First-principles data

1. LiFePO4 (Pnma), element: Li: PBEsol with each end's own U and V average open-circuit voltage (OCV) for full lithium removal at the PBEsol+U+V level 3.38 V